Formula	Symmetry	System	Functional	Remark	Result
tetragonal rutile SnO₂	-	(V_O–Ga_Sn) defect complex, charge +2, spin 1/2, about Cs symmetry, nucleus: Sn with 6 O at 2.04 to 2.10 Å, 4.85 Å from the atom with the most spin, mean of 2 alike	PBEsol on HSE06 geometries	-	local spin population from Voronoi analysis -0.001 electrons
HfO₂	Pca2₁, no. 29	(Hᵢ–Mg_Hf) defect complex, charge 0, spin 1/2, about C1 symmetry, nucleus: Hf with 7 O at 2.02 to 2.27 Å, 2.27 Å from the atom with the most spin	HSE06	this charge is never the stable one; the electron may be partly the host's own	local spin population from Voronoi analysis -0.011 electrons; local p-channel spin population (PAW-sphere projection) -0.001 electrons; d-projected spin magnetization within the atom's PAW sphere -0.010 electrons
4H-SiC	P63mc	Cl on C's site next to vanadium (V, which isn't a vacancy) on Si's site, 4H polytype, charge -1, spin 3/2, on the hexagonal site of C and the hexagonal site of Si, about Cs symmetry, nucleus: C with 4 Si at 1.87 to 1.91 Å, 4.53 Å from the atom with the most spin, mean of 3 alike	r²SCAN on HSE06 geometries	-	local spin population from Voronoi analysis 0.015 electrons
cubic Y₂O₃	-	Zn_Y, charge +1, spin 1, on the Y site with 6 O at a mean 2.28 Å, about C2 symmetry, nucleus: Y with 6 O at 2.24 to 2.33 Å, 2.26 Å from the atom with the most spin, mean of 2 alike	DD-PBE0 on HSE06 geometries	a lower, rearranged state exists	local spin population from Voronoi analysis -0.012 electrons
monoclinic ZrO₂	P2₁/c, no. 14	Nb_Zr, charge -1, spin 1, about C1 symmetry, nucleus: Zr with 7 O at 2.05 to 2.29 Å, 3.43 Å from the atom with the most spin	PBEsol on HSE06 geometries	-	local spin population from Voronoi analysis 0.027 electrons
HfZrO₄	Pc, no. 7	(Y_Zr–W_Hf) defect complex, polar orthorhombic phase, Hf and Zr in alternate (001) planes, charge -1, spin 1, about C1 symmetry, nucleus: Zr with 7 O at 2.04 to 2.25 Å, 3.44 Å from the atom with the most spin	HSE06	-	local spin population from Voronoi analysis 0.005 electrons; s-projected spin magnetization within the atom's PAW sphere 0.002 electrons; d-projected spin magnetization within the atom's PAW sphere 0.003 electrons
diamond-cubic Ge	Fd-3m	C on Ge's site next to a vacancy of Ge, at the measured lattice, charge -2, spin 1, about Cs symmetry, nucleus: Ge with 4 Ge at 2.46 to 2.51 Å, 4.92 Å from the atom with the most spin, mean of 2 alike	PBEsol on HSE06 geometries	-	local spin population from Voronoi analysis 0.023 electrons
cubic diamond (C)	-	Re_C, charge +1, spin 1, about Td symmetry, nucleus: C with 4 C at 1.54 to 1.56 Å, 2.97 Å from the atom with the most spin, mean of 12 alike	r²SCAN on HSE06 geometries	-	local spin population from Voronoi analysis 0.000 electrons
zincblende SiGe	-	Fe_Si, an ordered alloy, charge 0, spin 2, about C3v symmetry, nucleus: Ge with 4 Si at 2.39 to 2.40 Å, 6.06 Å from the atom with the most spin, mean of 6 alike	DD-PBE0 on HSE06 geometries	-	local spin population from Voronoi analysis 0.017 electrons
θ-Al₂O₃	C2/m, no. 12	(Hᵢ–Si_Al) defect complex, charge +1, spin 1/2, on the Al site with 4 O at a mean 1.77 Å, about C1 symmetry, nucleus: Si with 4 O at 1.66 to 1.70 Å, part of the defect, 1.92 Å from the atom with the most spin	PBEsol on HSE06 geometries	this charge is never the stable one	local spin population from Voronoi analysis 0.056 electrons
β-Si₃N₄	-	(Ti_Si–P_Si) defect complex, charge -2, spin 1/2, about C1 symmetry, nucleus: Si with 4 N at 1.68 to 1.75 Å, 3.1 Å from the atom with the most spin, the higher in isotropic coupling's size of 2 such	r²SCAN on HSE06 geometries	-	local spin population from Voronoi analysis 0.008 electrons
diamond cubic Si	-	(Ga_Si–Au_Si) defect complex, charge +1, spin 1/2, about Cs symmetry, nucleus: Si with 3 Si at 2.34 to 2.37 Å and 1 Ga at 2.39 Å, 6.12 Å from the atom with the most spin	DD-PBE0 on HSE06 geometries	-	local spin population from Voronoi analysis 0.033 electrons
zircon-type HfSiO₄	-	(Hᵢ–B_Si) defect complex, charge -1, spin 1/2, about C1 symmetry, nucleus: Hf with 8 O at 2.10 to 2.35 Å, 3.41 Å from the atom with the most spin	PBEsol on HSE06 geometries	this charge is never the stable one	local spin population from Voronoi analysis 0.022 electrons
zincblende InP	-	Fe_In, charge -1, spin 2, about D2d symmetry, nucleus: In with 4 P at 2.56 Å, 8.34 Å from the atom with the most spin, mean of 4 alike	DD-PBE0 on HSE06 geometries	-	local spin population from Voronoi analysis 0.002 electrons
rutile TiO2	P42/mnm	Pd on Ti's site, charge -2, spin 1, about D2h symmetry, nucleus: Ti with 6 O at 1.86 to 2.03 Å, 3.53 Å from the atom with the most spin, mean of 4 alike	DD-PBE0 on HSE06 geometries	-	local spin population from Voronoi analysis 0.027 electrons
wurtzite AlN	P6₃mc, no. 186	(V_N–Y_Al) defect complex, charge 0, spin 1/2, about Cs symmetry, nucleus: Al with 3 N at 1.86 to 1.93 Å, 2.98 Å from the atom with the most spin, mean of 2 alike	DD-PBE0 on HSE06 geometries	-	local spin population from Voronoi analysis 0.083 electrons
zircon-type ZrSiO₄	-	(V_O–N_O) defect complex, charge +2, spin 1/2, about Cs symmetry, nucleus: Si with 3 O at 1.63 Å and 1 N at 1.77 Å, 1.77 Å from the atom with the most spin	HSE06	-	local spin population from Voronoi analysis 0.013 electrons; s-projected spin magnetization within the atom's PAW sphere -0.004 electrons; local p-channel spin population (PAW-sphere projection) -0.004 electrons; d-projected spin magnetization within the atom's PAW sphere 0.007 electrons
hexagonal La2O3	P-3m1	Bi on La's site, charge +1, spin 1/2, about C3v symmetry, nucleus: La with 7 O at 2.37 to 2.77 Å, 4.67 Å from the atom with the most spin, mean of 3 alike	HSE06	this charge is never the stable one	local spin population from Voronoi analysis 0.000 electrons
sinoite (Si₂N₂O)	-	(P_Si–P_Si) defect complex, charge +1, spin 1/2, about C1 symmetry, nucleus: P with 1 O at 1.50 Å and 3 N at 1.66 Å, part of the defect, 3.44 Å from the atom with the most spin	DD-PBE0 on HSE06 geometries	this charge is never the stable one	local spin population from Voronoi analysis 0.012 electrons
rocksalt MgO	-	(F_O–F_O) defect complex, charge +1, spin 1/2, about D2h symmetry, nucleus: F with 4 Mg at 2.03 to 2.19 Å, part of the defect, 2.4 Å from the atom with the most spin, mean of 2 alike	PBEsol on HSE06 geometries	this charge is never the stable one	local spin population from Voronoi analysis 0.074 electrons
zincblende GaAs	-	(S_As–Ga_As) defect complex, charge +1, spin 1, about Cs symmetry, nucleus: Ga with 1 Ga at 2.39 Å, 2 As at 2.47 Å and 1 S at 2.50 Å, 2.39 Å from the atom with the most spin	DD-PBE0 on HSE06 geometries	the ground state is unsure	local spin population from Voronoi analysis 0.013 electrons
3C-GaP	-	(V_P–Si_Ga) defect complex, charge -1, spin 1/2, about C1 symmetry, nucleus: P with 4 Ga at 2.35 to 2.41 Å, 2.41 Å from the atom with the most spin	r²SCAN on HSE06 geometries	a lower, rearranged state exists	local spin population from Voronoi analysis 0.070 electrons